Within RPBE//r2SCAN+rVV10, the reaction Si-H* + Ni(acac)2 → Si-Ni(acac)* + Hacac (ligand exchange on a hydrogen-ended surface) on Si(100)-(2×1), with one H on each dimer atom (1.18 nm² cell) (remark: not checked against measurements; a structure isn't fully relaxed; crowded by its periodic images) is found to have an activation barrier (from the adsorbed state) of 1.43 eV, a transition-state energy (relative to the separated reactants) of 1.88 eV and a reverse barrier (from the adsorbed products) of 0.64 eV.
The etch step (*CH2)2(*O)SiF + HF(g) + NH3(g) → (*CH2)(*O)SiF2 + *CH3 + NH3(g) (HF breaking the Si-C back bond, with NH3 as the proton's relay; CH2 in place of two of the site's O neighbours) on hydroxylated α-cristobalite SiO2(101) surface with a single-silanol density of 4.9 OH/nm² (simulation cell with a 1.63 nm² cross-section parallel to the surface) was studied in ωB97M-V//r2SCAN+rVV10 with a CCSD(T) cluster correction (remark: r2SCAN+rVV10 missed its lab check on barriers; a higher saddle may lie on the way; the saddle covers only a later part of the step), where its activation barrier (from the adsorbed state) equals 1.97 eV and its transition-state energy (relative to the separated reactants) equals 0.67 eV.
The ligand transfer F* + SiBr4 → Br* + SiFBr3, which hands Br to a top Al atom (originally bonded to 2 O and 2 F) on amorphous Al2O3 with 7.2 F per nm² (1.11 nm² cell) was studied in r2SCAN+rVV10 (remark: this method missed its lab check on barriers; one patch of a glass that a learned potential made; the surface is metastable, as it has a lower form), where its activation barrier (from the adsorbed state) equals 0.73 eV, its transition-state energy (relative to the separated reactants) equals 0.06 eV, its reverse barrier (from the adsorbed products) equals 0.75 eV and its overall barrier (largest rise from any state to a later one, desorption included) equals 0.73 eV.
The etch step (*N)3Si(NH2) + HF(g) → (*N)3SiF + NH3(g) (HF replacing NH2, with a neighbouring group of the surface as the proton's relay) on amorphous Si3N4 surface terminated with 4.3 NH2 and 4.3 NH per nm² (reaction site: Si, initial bonds to N: 1.73, 1.73, 1.79 and 1.79 Å, bond broken: 1.73 Å, cell area: 1.16 nm²) was studied in rev-vdW-DF2//r2SCAN+rVV10 (remark: r2SCAN+rVV10 missed its lab check on barriers; a higher saddle may lie on the way; its edge-sharing tetrahedra may be unusually reactive; one patch of a glass that a learned potential made; one site of one small amorphous model; the surface is metastable, as it has a lower form), where its activation barrier (from the adsorbed state) equals 1.15 eV, its transition-state energy (relative to the separated reactants) equals 0.17 eV and its reverse barrier (from the adsorbed products) equals 1.46 eV.
Within rev-vdW-DF2//r2SCAN+rVV10, the reaction SnH3* + H* → SnH2* + H2(g) (elimination from an adsorbed fragment; the group's H leaves with the other site's H) at two bonded surface atoms (Ge-SnH3 and Ge-H) on otherwise hydrogen-terminated Si(110) surface (calculated in a cell of 1.25 square nanometers) (remark: not checked against measurements) is found to have an activation barrier of 1.27 eV.
The reaction SbH3(g) → SbH2* + H* (dissociative adsorption) at the two atoms of one dimer (bare Ge and bare Ge) on 2×1-reconstructed clean Ge(001) (cell cross-section 2.56 nm² parallel to the surface) was studied in RPBE//r2SCAN+rVV10 (remark: r2SCAN+rVV10 missed its lab check on barriers; a barrierless path may exist), where its activation barrier (from the adsorbed state) equals 0.61 eV, its transition-state energy (relative to the separated reactants) equals 0.42 eV and its reverse barrier equals 1.58 eV.
Within HSE06-D3(BJ)//r2SCAN+rVV10, the etch step (*AsCl)(*Cl)GaCl2 → the surface without it + GaCl3(g) (GaCl3 leaving; once the site has reacted with 3 Cl2) on unpassivated GaAs(110) surface (computational cell spanning 1.35 nm² in the surface plane) (remark: not checked against measurements; no saddle was found) is found to have an activation barrier of 1.28 eV and an overall barrier (largest rise from any state to a later one, desorption included) of 1.28 eV.
Within rev-vdW-DF2 on r2SCAN+rVV10 geometries, the reaction Zn-O + NH3 → Zn-NH2 + H-O of one molecule with one Zn-O bond in ZnSnO3 in the amorphous state (at a representative 2.1 Å Zn–O bond, attacked Zn coordinated by 6 O, leaving O by 3 Zn and 1 Sn at 89°, 107° and 148° to the bond) (remark: barely checked against measurements; a learned potential made the glass; other bonds change too; probably about 0.2 eV too low, to judge by coupled cluster on molecules; the search is unsure in glasses with a metal; includes the molecule's move from another atom, where it may react more easily) is found to have an activation barrier (from the molecule's lowest state beside the bond) of 0.54 eV.
The reaction NH3(g) + CH3* → NH2* + CH4(g) (exchange with a surface group; the molecule's H atom bonds to the surface group's C atom, and the rest of the molecule stays on the surface) at a surface B atom next to N on otherwise uncovered (10-10) surface of GaN (H adsorbed on a neighbouring N atom, 1.32 nm² slab cell) was studied in ωB97M-V//r2SCAN+rVV10 (remark: not checked against measurements), where its activation barrier (from the adsorbed state) equals 2.07 eV, its transition-state energy (relative to the separated reactants) equals 0.42 eV and its reverse barrier (from the adsorbed products) equals 1.47 eV.